First-principles data

BaIr2Ni in R3m
functional: HSE
density of states within about 0.2 eV of the Fermi energy: 0.579 states/eV per atom
mean Fermi velocity ⟨vF⟩: 1.187 10⁵ m/s